Relaxed structures from a DFT study of an N dangling bond (backed by two Si) near the interface of nitrided SiO2 on Si(110)

They can include metastable forms and reference structures, such as a clean host or a free molecule. Learned potentials proposed many of the starting structures, and made any amorphous part.

A reaction's end (H5N8O68Si155, charge -1), relaxed in r2SCAN:
236
Lattice="10.8886 0 0 0 11.5491 0 -0.726 -0.4287 31.4864" pbc="T T T"
H 5.074 0.847 0.533
Si 1.321 7.794 0.565
Si 2.55 5.673 0.703
Si 6.291 11.488 0.798
Si 7.714 1.778 0.903
Si 7.921 5.569 0.929
Si 2.821 9.553 0.889
Si 6.684 7.578 0.95
Si 7.882 9.609 1.036
Si 1.244 11.36 0.995
Si 2.324 1.909 1.083
Si 1.079 3.9 1.124
Si 6.498 3.721 1.157
Si 10.75 7.638 2.612
Si 9.315 1.78 2.698
Si 3.847 5.731 2.749
Si 9.323 5.729 2.815
Si 3.827 1.763 2.933
Si 10.581 3.769 2.95
Si 5.304 7.566 2.861
Si 3.987 9.519 2.909
Si 9.32 9.521 2.893
Si 5.294 11.441 2.941
Si 10.721 11.416 2.892
Si 5.113 3.749 2.987
Si 1.131 7.606 4.649
Si 7.981 1.803 4.688
Si 2.485 5.689 4.684
Si 2.517 9.504 4.746
Si 2.499 1.816 4.844
Si 1.145 3.743 4.795
Si 6.617 3.746 4.786
Si 7.97 5.692 4.76
Si 6.615 7.593 4.802
Si 7.991 9.502 4.83
Si 1.163 11.438 4.82
Si 6.639 11.426 4.836
Si 9.325 1.821 6.644
Si 3.871 5.667 6.624
Si 10.691 7.592 6.632
Si 3.897 1.818 6.733
Si 5.255 3.749 6.701
Si 10.686 3.746 6.71
Si 9.33 5.67 6.686
Si 5.233 7.592 6.694
Si 3.877 9.517 6.681
Si 9.333 9.508 6.742
Si 5.254 11.436 6.732
Si 10.68 11.437 6.72
Si 1.164 -0.106 8.629
Si 7.965 1.814 8.584
Si 1.169 3.739 8.614
Si 6.61 3.746 8.616
Si 2.527 5.665 8.567
Si 7.971 5.671 8.616
Si 1.164 7.587 8.57
Si 6.599 7.588 8.615
Si 2.519 9.517 8.603
Si 6.602 -0.112 8.659
Si 2.533 1.815 8.651
Si 7.962 9.512 8.653
Si -0.195 -0.11 10.548
Si 9.332 1.812 10.511
Si -0.192 3.738 10.524
Si 5.245 3.743 10.527
Si 3.88 5.665 10.497
Si 9.335 5.667 10.543
Si -0.191 7.593 10.518
Si 5.238 7.593 10.527
Si 3.877 9.515 10.531
Si 5.245 -0.115 10.588
Si 3.89 1.813 10.577
Si 9.331 9.514 10.57
Si 7.964 1.804 12.431
Si 1.167 3.732 12.441
Si 6.614 3.733 12.432
Si 2.524 5.669 12.421
Si 6.605 7.6 12.441
Si 1.166 -0.109 12.47
Si 6.607 -0.112 12.515
Si 2.536 1.804 12.506
Si 7.962 5.674 12.466
Si 1.162 7.595 12.455
Si 2.531 9.52 12.461
Si 7.975 9.515 12.504
Si -0.262 3.726 14.301
Si 5.234 3.718 14.325
Si 3.925 5.666 14.311
Si -0.203 -0.11 14.381
Si 9.296 1.786 14.364
Si 9.317 5.673 14.399
Si -0.199 7.597 14.392
Si 5.265 7.613 14.363
Si 3.918 9.547 14.371
Si 9.338 9.524 14.434
Si 5.301 -0.113 14.491
Si 3.889 1.786 14.453
Si 1.118 3.741 16.157
Si 6.595 3.703 16.214
Si 2.503 5.63 16.158
Si 1.28 7.617 16.227
Si 6.692 7.641 16.238
Si 1.087 -0.126 16.345
Si 2.426 1.82 16.325
Si 7.959 1.801 16.31
Si 7.923 5.651 16.314
Si 2.555 9.576 16.272
Si 8.085 9.524 16.44
Si 6.626 -0.158 16.494
Si 3.935 5.649 17.968
Si 5.23 7.575 18.015
Si 5.238 3.727 18.098
Si -0.152 3.786 18.088
Si 9.434 5.713 18.096
Si 9.332 1.885 18.211
Si 0.009 7.512 18.156
Si -0.251 -0.057 18.328
Si 3.753 1.796 18.252
Si 3.802 9.395 18.259
Si 5.096 -0.087 18.362
Si 9.491 9.389 18.399
O 0.967 3.977 19.303
O 6.341 4.029 19.323
H 8.469 1.955 19.425
O 3.209 5.84 19.436
O 5.972 7.462 19.478
O 2.755 8.924 19.462
O 0.731 0.242 19.616
O 9.064 5.947 19.716
N 0.659 7.1 19.772
O 8.639 9.045 19.777
O 5.639 0.417 19.892
N 3.17 1.432 19.916
Si 1.852 8.084 20.543
Si 1.67 1.055 20.643
Si 10.291 6.345 20.745
Si 4.626 1.304 20.855
Si 1.064 3.919 20.927
Si 6.011 4.058 20.919
Si 3.453 5.693 21.034
O 4.971 2.859 21.136
Si 5.927 7.152 21.058
O 0.901 2.347 21.286
N 5.197 5.565 21.335
Si 8.558 8.472 21.3
O 2.527 4.426 21.449
O 1.105 9.248 21.402
O 7.432 7.337 21.541
N -0.208 4.885 21.593
O 7.351 3.589 21.718
N 2.824 7.171 21.692
O 9.848 7.575 21.717
O 2.013 0.118 21.901
O 5.141 8.325 21.863
O 8.315 9.774 22.202
O 4.673 0.67 22.331
O 8.246 0.92 22.321
Si 1.712 10.229 22.531
Si 7.821 2.44 22.795
Si 3.811 8.136 22.77
O 3.085 9.548 23.058
Si 8.056 11.047 23.142
Si 10.041 4.499 23.162
O 9.203 3.098 23.358
O 9.025 5.657 23.638
Si 5.521 0.777 23.71
O 6.495 2.124 23.737
O 0.674 10.435 23.714
O 6.546 11.063 23.741
O 0.508 4.467 24.057
O 4.244 7.541 24.21
O 6.757 6.761 24.43
O 9.071 10.903 24.379
O 4.425 0.703 24.905
Si 8.173 6.138 24.933
Si -0.329 10.634 24.939
Si 5.359 6.94 25.227
Si 0.926 5.174 25.447
O 0.774 6.809 25.411
O 4.815 5.51 25.691
O 9.027 7.297 25.666
O 0.077 0.403 25.788
H 7.897 5.012 25.832
O -0.221 9.297 25.848
O 2.394 4.631 25.856
Si -0.386 7.716 26.163
O 4.98 10.114 26.24
Si 4.159 -0.066 26.315
O -0.25 4.727 26.469
Si 3.833 4.683 26.642
O 5.662 7.734 26.604
O 2.635 11.074 26.736
O 4.657 3.298 26.858
Si -0.419 0.793 27.284
O 8.995 0.115 27.393
Si 5.598 9.147 27.373
O 4.774 0.816 27.512
O -0.465 2.377 27.528
O 7.071 9.719 27.722
O -0.293 7.457 27.755
Si -0.197 3.932 27.865
Si 4.86 2.299 28.127
O 3.573 5.341 28.102
Si 1.929 10.743 28.181
O 0.655 0.173 28.334
O 1.452 9.214 28.41
Si 8.19 10.67 28.394
O 1.267 4.182 28.481
O 4.616 9.02 28.671
O 9.606 4.575 28.873
O 6.208 2.311 29.017
Si 0.669 7.899 28.982
O 9.313 9.705 29.039
O 3.63 2.699 29.075
Si 2.31 5.244 29.131
O 1.751 6.74 29.237
O 3.035 11.007 29.352
O 7.511 0.06 29.503
O 8.608 2.451 29.829
Si 7.275 1.571 30.033
Si 4.028 9.841 29.967
Si 9.121 3.911 30.271
H 2.641 0.985 30.523
N -0.127 8.031 30.517
Si 3.367 3.102 30.622
Si 9.646 9.35 30.581
N 2.637 4.677 30.712
O 5.317 10.377 30.734
O 8.048 4.874 31
O 3.076 9.031 31.02
N 2.42 1.792 31.099
O -0.509 3.627 31.218
H 5.052 7.145 31.249
O -0.558 10.675 31.239
O 4.8 3.281 31.322
O 8.267 8.978 31.297

A reaction's end (H5N8O68Si155, charge -1), relaxed in r2SCAN:
236
Lattice="10.8886 0 0 0 11.5491 0 -0.726 -0.4287 31.4864" pbc="T T T"
H 10.716 2.5 0.438
Si 1.336 7.721 0.53
Si 2.378 5.5 0.673
Si 7.752 1.806 0.887
Si 0.779 3.648 0.856
Si 7.906 5.564 0.89
Si 6.626 7.534 0.948
Si 2.784 9.507 0.892
Si 6.551 11.363 0.929
Si 7.955 9.469 1.039
Si 1.262 11.344 0.987
Si 2.331 1.9 1.109
Si 6.481 3.724 1.147
Si 10.772 7.604 2.586
Si 9.303 1.792 2.724
Si 3.769 5.677 2.694
Si 9.349 5.689 2.763
Si 3.811 1.765 2.941
Si 10.623 3.734 2.902
Si 5.247 7.513 2.857
Si 3.948 9.471 2.898
Si 9.361 9.49 2.903
Si 5.225 11.417 2.878
Si 10.715 11.422 2.867
Si 5.094 3.742 2.98
Si 1.128 7.581 4.637
Si 7.963 1.789 4.685
Si 2.484 5.666 4.677
Si 7.978 5.672 4.712
Si 2.495 9.492 4.746
Si 1.137 3.734 4.773
Si 6.609 3.737 4.768
Si 6.6 7.559 4.773
Si 7.966 9.479 4.798
Si 1.144 11.428 4.807
Si 6.621 11.417 4.765
Si 2.488 1.8 4.852
Si 9.311 1.807 6.638
Si 3.861 5.652 6.615
Si 10.679 7.579 6.613
Si 3.888 1.804 6.728
Si 5.248 3.737 6.686
Si 10.679 3.729 6.688
Si 9.322 5.653 6.655
Si 5.227 7.572 6.677
Si 3.866 9.497 6.67
Si 9.315 9.493 6.717
Si 5.239 11.417 6.684
Si 10.663 11.423 6.708
Si 2.522 1.803 8.643
Si 7.955 1.803 8.576
Si 1.155 3.725 8.599
Si 6.6 3.735 8.603
Si 2.514 5.652 8.555
Si 7.964 5.658 8.592
Si 1.15 7.575 8.556
Si 6.59 7.574 8.6
Si 2.508 9.503 8.593
Si 7.953 9.497 8.634
Si 1.152 11.43 8.616
Si 6.594 11.423 8.619
Si -0.204 -0.121 10.537
Si 9.323 1.801 10.503
Si -0.201 3.727 10.513
Si 5.235 3.734 10.516
Si 3.867 5.655 10.487
Si 9.325 5.656 10.524
Si -0.2 7.582 10.505
Si 5.228 7.581 10.515
Si 3.868 9.504 10.519
Si 5.236 -0.125 10.557
Si 3.881 1.803 10.567
Si 9.321 9.504 10.555
Si 7.954 1.795 12.422
Si 1.158 3.722 12.431
Si 6.604 3.724 12.422
Si 2.515 5.66 12.415
Si 1.153 7.586 12.444
Si 6.595 7.59 12.432
Si 1.157 -0.119 12.461
Si 6.598 -0.121 12.492
Si 2.528 1.794 12.498
Si 7.953 5.665 12.45
Si 2.523 9.511 12.453
Si 7.965 9.506 12.489
Si -0.27 3.718 14.293
Si 5.227 3.71 14.319
Si 3.916 5.658 14.307
Si -0.212 -0.118 14.373
Si 3.881 1.778 14.446
Si 9.286 1.778 14.356
Si 9.31 5.665 14.384
Si -0.207 7.59 14.383
Si 5.257 7.605 14.359
Si 3.91 9.539 14.364
Si 9.328 9.516 14.423
Si 5.293 -0.121 14.475
Si 1.11 3.735 16.151
Si 6.586 3.697 16.21
Si 2.496 5.624 16.158
Si 1.274 7.612 16.218
Si 6.684 7.633 16.239
Si 1.078 -0.132 16.338
Si 2.419 1.814 16.32
Si 7.95 1.794 16.304
Si 7.918 5.644 16.301
Si 2.548 9.571 16.267
Si 8.077 9.517 16.431
Si 6.616 -0.165 16.483
Si 3.925 5.645 17.974
Si 5.222 7.57 18.02
Si 5.229 3.723 18.098
Si -0.161 3.781 18.083
Si 9.431 5.713 18.082
Si 3.746 1.791 18.248
Si 9.323 1.879 18.205
Si 0.008 7.51 18.151
Si -0.26 -0.063 18.323
Si 3.794 9.389 18.255
Si 5.087 -0.093 18.357
Si 9.482 9.383 18.393
O 0.96 3.97 19.297
O 6.331 4.023 19.326
H 8.459 1.949 19.419
O 3.204 5.837 19.445
O 5.94 7.469 19.496
O 2.758 8.912 19.466
O 0.723 0.235 19.611
O 9.049 5.961 19.697
N 0.656 7.096 19.768
O 8.624 9.037 19.768
O 5.629 0.41 19.89
N 3.161 1.427 19.912
Si 1.853 8.074 20.548
Si 1.661 1.051 20.638
Si 10.277 6.345 20.729
Si 4.616 1.296 20.853
Si 1.044 3.915 20.923
Si 6.001 4.049 20.922
Si 3.442 5.685 21.044
O 4.958 2.851 21.137
Si 5.912 7.144 21.074
O 0.887 2.342 21.28
N 5.187 5.554 21.345
Si 8.544 8.466 21.293
O 1.103 9.241 21.399
O 2.505 4.423 21.452
O 7.423 7.328 21.541
N -0.242 4.878 21.57
O 7.34 3.575 21.72
N 2.822 7.165 21.709
O 9.838 7.573 21.707
O 2.012 0.113 21.893
O 5.138 8.307 21.904
O 8.301 9.77 22.192
O 4.668 0.662 22.331
O 8.247 0.912 22.339
Si 1.707 10.226 22.525
Si 7.815 2.433 22.803
Si 3.803 8.127 22.804
Si 10.017 4.512 23.15
O 3.071 9.543 23.07
Si 8.048 11.033 23.147
O 9.194 3.103 23.363
O 8.99 5.658 23.643
Si 5.514 0.766 23.712
O 6.486 2.113 23.743
O 0.655 10.441 23.695
O 6.537 11.051 23.744
O 0.519 4.496 23.995
O 4.236 7.565 24.263
O 9.055 10.866 24.387
O 6.751 6.83 24.527
O 4.422 0.683 24.91
Si -0.334 10.632 24.931
Si 8.173 6.161 24.958
Si 5.339 6.978 25.309
Si 0.939 5.185 25.392
O 0.814 6.824 25.379
O 4.809 5.531 25.738
O 9.066 7.311 25.657
O 0.057 0.418 25.76
O 2.391 4.613 25.823
H 7.897 5.038 25.859
O -0.186 9.307 25.853
Si -0.344 7.719 26.147
Si 4.142 -0.062 26.328
O 4.935 10.1 26.304
O -0.275 4.742 26.365
Si 3.813 4.667 26.642
O 5.584 7.749 26.724
O 2.607 11.106 26.735
O 4.646 3.284 26.849
Si -0.441 0.828 27.248
O 8.975 0.152 27.379
O 4.777 0.809 27.521
O -0.496 2.411 27.471
Si 5.608 9.193 27.453
O -0.241 7.436 27.734
O 7.109 9.741 27.689
Si -0.295 3.984 27.779
Si 4.861 2.296 28.127
O 3.516 5.282 28.107
Si 1.885 10.767 28.169
O 0.613 0.198 28.311
O 1.451 9.228 28.408
Si 8.21 10.692 28.387
O 1.128 4.262 28.472
O 9.388 4.618 28.649
O 4.775 9.207 28.867
O 6.224 2.318 28.997
Si 0.696 7.891 28.976
O 9.331 9.722 29.025
O 3.622 2.665 29.076
Si 2.253 5.224 29.141
O 1.799 6.76 29.254
O 2.962 11.06 29.353
O 7.518 0.068 29.511
O 8.62 2.518 29.85
Si 7.304 1.6 30.018
Si 9.022 4.064 30.134
Si 3.983 9.999 30.066
N -0.125 8.007 30.494
H 2.756 0.94 30.589
Si 3.396 3.091 30.628
Si 9.665 9.33 30.561
N 2.581 4.613 30.697
O 7.86 4.926 30.864
O -0.531 4.149 31.02
O 4.986 10.87 30.977
O 3.097 9.063 31.051
N 2.615 1.721 31.22
H 5.034 7.15 31.22
O 8.264 8.933 31.245
O -0.559 10.645 31.244
O 4.85 3.362 31.268

A reaction's end (H5N8O68Si155, charge -1), relaxed in r2SCAN:
236
Lattice="10.8886 0 0 0 11.5491 0 -0.726 -0.4287 31.4864" pbc="T T T"
N 3.863 2.266 0.153
Si 1.348 7.778 0.542
Si 2.547 5.639 0.689
Si 7.721 1.809 0.86
Si 6.701 7.539 0.944
Si 2.815 9.552 0.878
Si 1.32 11.416 0.929
Si 6.517 11.377 0.914
Si 2.502 1.938 1.032
Si 8.002 5.573 0.953
Si 7.973 9.51 1.043
Si 1.109 3.841 1.082
Si 6.526 3.778 1.103
Si 10.807 7.644 2.607
Si 9.324 1.799 2.679
Si 3.842 5.723 2.73
Si 9.403 5.735 2.819
Si 5.307 7.559 2.85
Si 10.774 11.46 2.833
Si 5.103 3.737 2.92
Si 10.635 3.753 2.929
Si 3.967 9.492 2.894
Si 9.395 9.537 2.896
Si 5.202 11.46 2.868
Si 3.769 1.792 2.997
Si 7.981 1.827 4.656
Si 6.611 3.766 4.729
Si 2.499 5.684 4.679
Si 7.994 5.695 4.731
Si 1.155 7.608 4.652
Si 2.523 9.512 4.749
Si 6.629 11.455 4.739
Si 1.161 3.734 4.8
Si 6.635 7.597 4.777
Si 7.992 9.524 4.79
Si 1.159 11.442 4.808
Si 2.502 1.804 4.923
Si 9.322 1.826 6.622
Si 3.882 5.67 6.614
Si 10.688 7.6 6.615
Si 5.27 3.755 6.673
Si 10.687 3.75 6.699
Si 9.331 5.673 6.673
Si 5.246 7.595 6.673
Si 3.89 9.522 6.67
Si 9.322 9.517 6.72
Si 5.266 11.442 6.681
Si 10.674 11.44 6.703
Si 3.914 1.823 6.77
Si 1.165 -0.102 8.614
Si 6.609 -0.111 8.621
Si 7.968 1.818 8.566
Si 1.17 3.741 8.605
Si 6.613 3.75 8.598
Si 2.527 5.67 8.552
Si 7.974 5.675 8.604
Si 1.163 7.594 8.554
Si 6.6 7.589 8.604
Si 2.523 9.522 8.589
Si 7.963 9.511 8.638
Si 2.536 1.819 8.667
Si -0.194 -0.11 10.534
Si 9.333 1.812 10.496
Si -0.192 3.739 10.515
Si 5.244 3.744 10.511
Si 3.876 5.666 10.487
Si 9.336 5.668 10.532
Si -0.188 7.594 10.505
Si 5.235 7.593 10.517
Si 3.876 9.516 10.519
Si 5.245 -0.114 10.557
Si 3.889 1.814 10.585
Si 9.332 9.514 10.556
Si 7.961 1.802 12.415
Si 1.164 3.728 12.435
Si 6.611 3.732 12.419
Si 2.521 5.666 12.413
Si 1.16 7.592 12.445
Si 6.6 7.597 12.434
Si 1.163 -0.112 12.461
Si 6.604 -0.115 12.492
Si 2.533 1.8 12.509
Si 7.96 5.673 12.454
Si 2.529 9.518 12.451
Si 7.971 9.512 12.487
Si -0.267 3.72 14.295
Si 5.23 3.712 14.316
Si 3.92 5.66 14.305
Si -0.211 -0.116 14.371
Si 9.289 1.78 14.352
Si 9.312 5.667 14.388
Si -0.204 7.592 14.382
Si 5.26 7.607 14.36
Si 3.913 9.541 14.363
Si 9.331 9.517 14.42
Si 5.297 -0.119 14.474
Si 3.885 1.779 14.452
Si 1.111 3.733 16.154
Si 6.585 3.694 16.208
Si 2.498 5.621 16.153
Si 1.275 7.608 16.218
Si 6.684 7.629 16.241
Si 1.075 -0.134 16.337
Si 2.417 1.811 16.32
Si 7.95 1.791 16.298
Si 7.917 5.64 16.302
Si 2.545 9.569 16.261
Si 8.077 9.514 16.425
Si 6.616 -0.167 16.483
Si 3.923 5.636 17.971
Si 5.216 7.563 18.018
Si 5.226 3.714 18.095
Si -0.164 3.772 18.085
Si 9.427 5.7 18.083
Si 0.006 7.496 18.148
Si 3.737 1.783 18.249
Si 9.319 1.872 18.201
Si 3.791 9.383 18.245
Si -0.267 -0.072 18.321
Si 5.081 -0.099 18.354
Si 9.481 9.37 18.383
O 0.942 3.964 19.31
O 6.327 4.016 19.323
H 8.452 1.943 19.412
O 3.196 5.814 19.44
O 2.755 8.893 19.449
O 5.916 7.47 19.503
O 0.708 0.229 19.613
O 9.051 5.937 19.7
O 8.611 9.009 19.745
N 0.651 7.078 19.765
O 5.618 0.402 19.889
N 3.146 1.415 19.909
Si 1.85 8.059 20.534
Si 1.647 1.042 20.642
Si 10.273 6.334 20.736
Si 4.601 1.288 20.849
Si 1.032 3.905 20.936
Si 5.992 4.038 20.919
Si 3.433 5.67 21.04
O 4.944 2.844 21.125
Si 5.899 7.132 21.079
O 0.876 2.332 21.288
N 5.176 5.541 21.342
Si 8.529 8.45 21.274
O 1.099 9.232 21.373
O 2.496 4.412 21.457
O 7.416 7.306 21.529
N -0.245 4.874 21.595
O 7.326 3.56 21.718
N 2.814 7.153 21.696
O 9.828 7.571 21.699
O 1.991 0.101 21.897
O 5.133 8.289 21.923
O 8.263 9.764 22.149
O 4.64 0.658 22.326
O 8.229 0.901 22.336
Si 1.689 10.206 22.514
Si 7.794 2.419 22.805
Si 3.785 8.11 22.804
O 3.055 9.528 23.062
Si 8.015 11.013 23.124
Si 9.991 4.505 23.167
O 9.169 3.093 23.369
O 8.955 5.654 23.634
Si 5.487 0.752 23.706
O 6.464 2.098 23.739
O 0.619 10.389 23.67
O 6.505 11.034 23.72
O 0.461 4.484 24.057
O 4.192 7.534 24.263
O 9.017 10.811 24.362
O 6.717 6.829 24.509
O 4.395 0.667 24.902
Si 8.136 6.161 24.945
Si -0.369 10.602 24.902
Si 5.307 6.955 25.301
Si 0.908 5.177 25.445
O 0.763 6.812 25.412
O 9.023 7.313 25.646
O 0.006 0.416 25.691
O 4.817 5.492 25.722
O 2.381 4.635 25.833
H 7.872 5.037 25.851
O -0.219 9.301 25.859
Si -0.396 7.716 26.163
Si 4.112 -0.099 26.31
O 4.994 10.117 26.286
O -0.249 4.719 26.48
Si 3.806 4.663 26.645
O 5.534 7.729 26.713
O 2.592 10.98 26.674
O 4.583 3.255 26.86
Si -0.467 0.766 27.201
O 8.935 0.12 27.343
Si 5.603 9.172 27.44
O 4.642 0.794 27.531
O -0.477 2.343 27.491
O 7.127 9.656 27.683
O -0.329 7.434 27.751
Si -0.193 3.89 27.855
Si 4.783 2.271 28.145
O 3.55 5.316 28.104
Si 1.879 10.666 28.122
O 0.566 0.038 28.205
O 1.487 9.116 28.379
Si 8.2 10.647 28.363
O 1.27 4.096 28.48
O 4.762 9.214 28.843
O 6.189 2.238 28.948
O 9.609 4.537 28.861
Si 0.664 7.834 28.967
O 9.347 9.717 29.013
Si 2.307 5.156 29.15
O 3.623 2.707 29.155
O 1.691 6.638 29.242
O 2.912 11.027 29.317
O 7.486 0.003 29.49
O 8.57 2.437 29.815
Si 7.245 1.534 29.981
H 1.11 1.739 29.956
Si 3.966 10.022 30.037
H 0.388 1.663 30.111
Si 9.099 3.897 30.257
N -0.117 8.021 30.505
Si 9.69 9.362 30.552
Si 3.572 3.123 30.74
N 2.652 4.633 30.732
O 5.012 10.846 30.942
O 8.046 4.888 30.979
O 3.12 9.059 31.044
O 5.077 3.635 31.141
O -0.563 3.622 31.239
H 5.11 7.134 31.216
O -0.517 10.685 31.205
O 8.293 8.997 31.258

A reaction's end (H5N8O68Si155, charge -1), relaxed in HSE06:
236
Lattice="10.8886 0 0 0 11.5491 0 -0.726 -0.4287 31.4864" pbc="T T T"
O 10.631 10.831 0.151
Si 1.34 7.795 0.575
Si 2.518 5.661 0.718
Si 1.278 11.4 0.653
Si 7.746 1.744 0.889
Si 2.807 9.591 0.861
Si 6.556 11.296 0.937
Si 7.982 5.493 0.991
Si 6.632 7.431 0.997
Si 7.928 9.367 1.025
Si 2.398 1.89 1.139
Si 1.107 3.846 1.125
Si 6.521 3.684 1.192
Si 10.787 7.632 2.619
Si 9.348 1.743 2.707
Si 3.817 5.694 2.764
Si 10.813 11.416 2.774
Si 10.604 3.738 2.948
Si 9.379 5.718 2.852
Si 5.262 7.527 2.897
Si 3.943 9.478 2.889
Si 9.385 9.535 2.866
Si 5.227 11.417 2.883
Si 3.828 1.785 2.984
Si 5.125 3.742 3.016
Si 7.989 1.803 4.666
Si 2.476 5.662 4.702
Si 1.146 7.596 4.657
Si 1.151 3.712 4.8
Si 6.637 3.747 4.796
Si 7.987 5.689 4.767
Si 6.617 7.58 4.803
Si 2.507 9.508 4.75
Si 7.991 9.492 4.766
Si 1.13 11.428 4.786
Si 6.64 11.429 4.756
Si 2.495 1.78 4.881
Si 9.322 1.803 6.631
Si 3.873 5.655 6.624
Si 10.688 7.59 6.621
Si 3.904 1.805 6.743
Si 5.259 3.74 6.699
Si 10.681 3.727 6.703
Si 9.339 5.661 6.688
Si 5.231 7.581 6.69
Si 3.879 9.509 6.669
Si 9.32 9.504 6.702
Si 5.26 11.424 6.681
Si 10.68 11.424 6.702
Si 1.159 -0.118 8.615
Si 2.531 1.802 8.649
Si 7.963 1.804 8.567
Si 1.168 3.726 8.603
Si 6.611 3.736 8.611
Si 2.519 5.656 8.557
Si 7.971 5.662 8.609
Si 1.162 7.584 8.557
Si 6.598 7.578 8.606
Si 2.52 9.511 8.59
Si 7.962 9.5 8.623
Si 6.604 11.425 8.618
Si -0.197 -0.12 10.532
Si 9.331 1.801 10.492
Si -0.195 3.727 10.511
Si 5.24 3.735 10.515
Si 3.874 5.657 10.484
Si 9.336 5.659 10.531
Si -0.192 7.586 10.502
Si 5.233 7.583 10.514
Si 3.875 9.506 10.514
Si 9.329 9.505 10.544
Si 5.242 -0.124 10.552
Si 3.887 1.803 10.568
Si 7.958 1.796 12.406
Si 1.163 3.722 12.427
Si 6.611 3.725 12.415
Si 2.518 5.66 12.405
Si 7.959 5.666 12.449
Si 1.157 7.587 12.438
Si 6.601 7.59 12.425
Si 2.526 9.512 12.442
Si 1.162 -0.118 12.454
Si 6.604 -0.121 12.482
Si 2.531 1.794 12.493
Si 7.969 9.506 12.474
Si 9.289 1.777 14.337
Si -0.267 3.716 14.285
Si 5.23 3.711 14.306
Si 3.921 5.658 14.291
Si 5.259 7.605 14.345
Si 3.913 9.538 14.348
Si -0.211 -0.119 14.36
Si 3.887 1.777 14.433
Si 9.312 5.663 14.38
Si -0.207 7.589 14.372
Si 9.33 9.516 14.405
Si 5.297 -0.123 14.46
Si 1.116 3.732 16.14
Si 2.496 5.622 16.135
Si 6.586 3.696 16.196
Si 1.274 7.609 16.203
Si 6.685 7.632 16.22
Si 2.544 9.569 16.242
Si 1.08 -0.132 16.32
Si 2.421 1.81 16.298
Si 7.947 1.791 16.276
Si 7.916 5.644 16.29
Si 8.076 9.518 16.408
Si 6.614 -0.166 16.466
Si 3.924 5.638 17.949
Si 5.214 7.566 17.991
Si 5.223 3.712 18.077
Si -0.166 3.778 18.065
Si 9.435 5.71 18.067
Si 0.008 7.507 18.137
Si 3.738 1.781 18.23
Si 9.32 1.877 18.169
Si 3.788 9.385 18.225
Si -0.261 -0.059 18.297
Si 5.078 -0.098 18.335
Si 9.485 9.383 18.362
O 0.918 3.977 19.305
O 6.317 4.012 19.305
H 8.459 1.943 19.382
O 3.2 5.826 19.416
O 2.749 8.908 19.429
O 5.923 7.467 19.466
O 0.699 0.258 19.594
O 9.07 5.932 19.685
O 8.624 9.036 19.729
N 0.654 7.095 19.752
O 5.611 0.402 19.867
N 3.147 1.414 19.887
Si 1.854 8.075 20.518
Si 1.647 1.056 20.622
Si 10.281 6.344 20.722
Si 4.601 1.29 20.828
Si 1.034 3.923 20.925
Si 5.983 4.04 20.898
Si 3.438 5.688 21.013
Si 5.906 7.14 21.041
O 4.935 2.848 21.101
O 0.894 2.35 21.276
N 5.18 5.551 21.312
Si 8.537 8.469 21.252
O 2.497 4.437 21.436
O 1.105 9.24 21.37
O 7.418 7.332 21.496
N -0.232 4.895 21.6
O 7.311 3.562 21.703
N 2.826 7.171 21.673
O 9.827 7.581 21.677
O 1.983 0.115 21.876
O 5.141 8.301 21.875
O 8.291 9.78 22.138
O 4.658 0.667 22.308
O 8.239 0.92 22.314
Si 1.7 10.221 22.501
Si 7.795 2.431 22.787
Si 3.803 8.134 22.766
O 3.076 9.55 23.021
Si 8.043 11.033 23.104
Si 9.994 4.521 23.166
O 9.163 3.115 23.348
O 8.961 5.668 23.638
Si 5.506 0.75 23.687
O 6.475 2.098 23.729
O 0.662 10.405 23.685
O 6.535 11.043 23.699
O 0.447 4.492 24.08
O 4.225 7.59 24.231
O 9.056 10.857 24.335
O 6.725 6.825 24.51
O 4.42 0.642 24.886
Si -0.346 10.614 24.901
Si 8.139 6.158 24.951
Si 5.313 6.996 25.282
O 0.759 6.811 25.444
Si 0.894 5.179 25.469
O 0.04 0.402 25.727
O 4.76 5.56 25.706
O 9.021 7.297 25.671
H 7.87 5.024 25.843
O -0.231 9.297 25.835
O 2.364 4.63 25.861
Si -0.402 7.724 26.176
Si 4.144 -0.08 26.317
O 5.07 10.172 26.361
O -0.261 4.73 26.509
Si 3.794 4.717 26.655
O 5.558 7.761 26.691
O 2.638 10.962 26.687
O 4.646 3.354 26.877
Si -0.411 0.778 27.237
O 9.014 0.099 27.407
O 4.639 0.884 27.492
O -0.459 2.356 27.502
Si 5.671 9.173 27.465
O 7.205 9.622 27.693
O -0.335 7.484 27.769
Si -0.197 3.899 27.881
Si 4.82 2.337 28.13
O 3.525 5.366 28.113
Si 1.928 10.687 28.146
O 0.68 0.146 28.246
O 1.46 9.168 28.431
Si 8.234 10.641 28.402
O 1.261 4.135 28.507
O 9.606 4.508 28.907
O 4.856 9.167 28.883
O 6.181 2.274 28.994
Si 0.634 7.88 29.004
O 3.635 2.761 29.119
O 9.359 9.743 29.121
Si 2.283 5.214 29.159
O 1.682 6.693 29.26
O 3.039 11.004 29.286
O 7.428 0.002 29.457
O 8.575 2.388 29.822
Si 7.236 1.518 30
Si 4.026 9.962 30.055
Si 9.133 3.822 30.296
N -0.162 7.983 30.539
H 2.698 1.023 30.575
Si 9.518 9.205 30.638
H 0.936 -0.29 30.7
Si 3.452 3.141 30.682
N 2.631 4.67 30.743
O 3.145 9.024 31.041
O 4.999 10.843 30.988
O 8.09 4.79 31.059
O 8.075 8.671 31.128
O -0.497 3.476 31.217
N 2.701 1.759 31.273
O 4.902 3.431 31.314
H 5.046 7.025 31.267
